Computed values

We ran HSE06@PBE on cubic potassium cadmium fluoride and found that its computed VBM–CBM gap is 5.01 eV.